{"compound": "Sr₃Th₂PuN₆", "space_group": "C2/m, monoclinic", "method": "r2SCAN", "calculated least direct gap [eV]": 0.72, "calculated band gap with spin-orbit coupling [eV]": 0.60}
{"compound": "Ni₈B₂As", "space_group": "C2/m, monoclinic", "method": "r2SCAN", "states at the Fermi level per eV per atom of its element (Ni 3d)": 0.67, "states at the Fermi level per eV per atom of its element (B 2p)": 0.22, "states at the Fermi level per eV per atom of its element (As 4s)": 0.061, "states at the Fermi level per eV per atom of its element (As 4p)": 0.29}
{"compound": "CaPa₂F₁₁", "space_group": "Ibam, orthorhombic", "method": "r2SCAN", "plasma frequency [eV]": 0.17, "rms Fermi velocity [×10⁵ m/s]": 0.19, "resistivity times mean free path [×10⁻¹⁶ Ω m²]": 341, "lowest plasma frequency [eV]": 0.09, "highest plasma frequency [eV]": 0.22, "resistivity times mean free path along best axis [×10⁻¹⁶ Ω m²]": 211}
{"compound": "Li₂HfAsP", "space_group": "P3m1, trigonal", "method": "r2SCAN", "nearest neighbours (Li–P) [Å]": 2.45, "nearest neighbours (Li–As) [Å]": 2.48, "nearest neighbours (Hf–P) [Å]": 2.67}
{"compound": "Sr₂CaPd₄Sn₃", "space_group": "P4̄m2, tetragonal", "method": "r2SCAN", "field gradient Vzz (Sr) [×10²¹ V/m²]": 1.64, "field gradient's asymmetry (Sr)": 0.59, "quadrupole coupling size (Sr) [MHz]": 12.1, "highest NQR line (Sr) [MHz]": 1.96, "field gradient Vzz (Ca) [×10²¹ V/m²]": 3.43, "field gradient's asymmetry (Ca)": 0.00}
{"compound": "CeP₂S₆", "space_group": "P4₂/m, tetragonal", "method": "r²SCAN+rVV10 shifted to the HSE06 gap", "refractive index at 589 nm (across c)": 2.76, "refractive index at 589 nm (along c)": 2.83}
{"compound": "NaZnAsO4", "space_group": "P63", "method": "r2SCAN", "electron mass (in the ab plane) [m_e]": 0.41, "electron mass (along c) [m_e]": 0.46}
{"compound": "MoRhPd₂", "space_group": "P4mm, tetragonal", "method": "r2SCAN", "reflectance (450 nm) [%]": 69, "reflectance (550 nm) [%]": 67, "reflectance (633 nm) [%]": 68, "reflectance (650 nm) [%]": 68}
{"compound": "Ti₃Pd₁₂Zn", "space_group": "P4/mmm, tetragonal", "method": "r2SCAN", "plasma frequency [eV]": 2.98, "rms Fermi velocity [×10⁵ m/s]": 3.25, "resistivity times mean free path [×10⁻¹⁶ Ω m²]": 21.2, "lowest plasma frequency [eV]": 2.07, "highest plasma frequency [eV]": 3.35, "resistivity times mean free path along best axis [×10⁻¹⁶ Ω m²]": 17.9}
{"compound": "Bi₂CuO₄", "space_group": "I4/mmm, tetragonal", "method": "r2SCAN", "hole mass (in the ab plane) [m_e]": 0.44, "hole mass (along c) [m_e]": 7.5}
{"compound": "Eu(BH₄)₃", "space_group": "Fm3̄c, cubic", "method": "r2SCAN", "energy above hull [meV/atom]": 77, "cohesive energy [eV/atom]": 3.28, "density [g/cm³]": 1.85}
{"compound": "Y₂(SeO₄)₃", "space_group": "R3̄c, rhombohedral", "method": "r2SCAN", "electrons per atom (filled shells, Y 4d)": 1.1, "band centre from the valence band top (filled shells, Y 4d) [eV]": -3.02, "electrons per atom (filled shells, Se 4p)": 1.3, "band centre from the valence band top (filled shells, Se 4p) [eV]": -5.22, "electrons per atom (filled shells, O 2p)": 4.9, "band centre from the valence band top (filled shells, O 2p) [eV]": -1.93}
{"compound": "Mg2TeS", "space_group": "R3m", "method": "r²SCAN+rVV10", "gap slope with pressure [meV/GPa]": 34.1, "calculated gap slope with log volume [eV]": -1.59, "calculated least direct gap slope with log volume [eV]": -1.59, "hydrostatic bulk modulus [GPa]": 46.5}
{"compound": "C₁₈H₂₀B₂F₆MnN₁₂Sb", "space_group": "P1̄, triclinic", "method": "r²SCAN+rVV10", "energy above hull [meV/atom]": 276, "cohesive energy [eV/atom]": 4.85, "density [g/cm³]": 2.01, "formation energy with spin-orbit coupling [eV/atom]": -0.391}
{"compound": "GeTeSe", "space_group": "P1, triclinic", "method": "HSE06", "calculated least direct gap [eV]": 0.75, "calculated band gap with spin-orbit coupling [eV]": 0.61, "calculated least direct gap with spin-orbit coupling [eV]": 0.64}
{"compound": "Sr₅Sn₂", "space_group": "C2/c, monoclinic", "system": "119Sn Mössbauer spectroscopy", "method": "r2SCAN", "isomer shift against CaSnO3 or SnO2 (Sn) [mm/s]": 1.90, "quadrupole splitting (Sn) [mm/s]": -0.39, "field gradient Vzz (Sn) [×10²¹ V/m²]": 4.67, "field gradient's asymmetry (Sn)": 0.26}
{"compound": "Ba₄Y₂Cu₆NiO₁₅", "space_group": "Cm, monoclinic", "method": "r²SCAN+U", "shear modulus [GPa]": 56.6, "Young's modulus [GPa]": 147, "Poisson ratio": 0.30, "density [g/cm³]": 6.26, "hydrostatic bulk modulus [GPa]": 121, "universal anisotropy index": 0.95}
{"compound": "Rh₇SnBi₂Te₂", "space_group": "C2/m, monoclinic", "method": "r2SCAN", "mean Bader basin volume (Rh) [Å³]": 17.5, "mean Bader basin volume (Sn) [Å³]": 14.0, "mean Bader basin volume (Bi) [Å³]": 25.2, "mean Bader basin volume (Te) [Å³]": 25.5}
{"compound": "Ba8Sr2Au", "space_group": "C2/m", "method": "r2SCAN", "mean Bader charge (Ba) [e]": 0.33, "mean Bader charge (Sr) [e]": -0.32, "mean Bader charge (Au) [e]": -1.71}
{"compound": "Ba₃P₂S₈", "space_group": "P3̄m1, trigonal", "method": "r²SCAN+rVV10 shifted to the HSE06 gap", "onset of direct absorption at 1 per μm [eV]": 3.70, "calculated onset above band gap [eV]": 0.71, "onset of direct absorption at 10 per μm [eV]": 4.37, "direct absorption at 589 nm [per μm]": 0.00, "efficiency of an ideal solar cell 0.5 μm thick by direct absorption [%]": 0.6}
{"compound": "Gd₃Ag₃GeSi₂", "space_group": "P6̄2m, hexagonal", "method": "r2SCAN", "nearest neighbours (Ag–Si) [Å]": 2.69, "nearest neighbours (Ag–Ge) [Å]": 2.80, "nearest neighbours (Gd–Ge) [Å]": 2.96}
{"compound": "Tl₂AgZnBr₅", "space_group": "Cmc2₁, orthorhombic", "method": "r²SCAN+rVV10", "mean Bader basin volume (Tl) [Å³]": 30.2, "mean Bader basin volume (Ag) [Å³]": 20.8, "mean Bader basin volume (Zn) [Å³]": 13.5, "mean Bader basin volume (Br) [Å³]": 34.2}
{"compound": "Ni6RuPt5", "space_group": "Immm", "method": "r²SCAN with spin–orbit coupling", "magnetic anisotropy constant [MJ/m³]": 6.34, "magnetic anisotropy energy [meV per magnetic atom]": 0.88, "magnetic anisotropy field [T]": 24, "magnetic hardness parameter": 4.19, "bound on the energy product [kJ/m³]": 90, "spin magnetisation [T]": 0.67}
{"compound": "MgAg₄In₂", "space_group": "P6₃/mmc, hexagonal", "method": "r2SCAN", "elastic constant (C11) [GPa]": 103, "elastic constant (C12) [GPa]": 80.8, "elastic constant (C13) [GPa]": 40.8, "elastic constant (C33) [GPa]": 138, "elastic constant (C44) [GPa]": 19.0}
{"compound": "Sr₂Pt₆BAs", "space_group": "I4mm, tetragonal", "method": "r2SCAN", "reflectance (450 nm) [%]": 55, "reflectance (550 nm) [%]": 58, "reflectance (633 nm) [%]": 58, "reflectance (650 nm) [%]": 59}
{"compound": "KSb₂Se₄", "space_group": "P1̄, triclinic", "method": "r²SCAN+rVV10", "band centre from the valence band top (filled shells, Se 4p) [eV]": -2.54}
{"compound": "CaHfZn", "space_group": "P4/nmm, tetragonal", "method": "r2SCAN", "permittivity at 633 nm (ε1)": -5.6, "permittivity at 633 nm (ε2)": 13}
{"compound": "La₄YMg₂", "space_group": "R3̄m, rhombohedral", "method": "r2SCAN", "formation energy [eV per atom]": -0.02}
{"compound": "Cu₂InAlSe₄", "space_group": "I4̄2m, tetragonal", "method": "r2SCAN", "field gradient Vzz (Se) [×10²¹ V/m²]": -13.7, "field gradient's asymmetry (Se)": 0.89}
{"compound": "Rb₃AsCl₆", "space_group": "P2₁/c, monoclinic", "method": "r²SCAN+rVV10", "nearest neighbours (As–Cl) [Å]": 2.49, "nearest neighbours (Rb–Cl) [Å]": 3.13}
{"compound": "BaAu₂As₂", "space_group": "C2/m, monoclinic", "method": "r2SCAN", "permittivity at 633 nm (ε1)": 4.8, "permittivity at 633 nm (ε2)": 17}
{"compound": "Pd₁₂Bi₃Sb", "space_group": "P4/mmm, tetragonal", "method": "r2SCAN", "interband ε2 (3 eV)": 11, "interband ε2 (5 eV)": 7.4}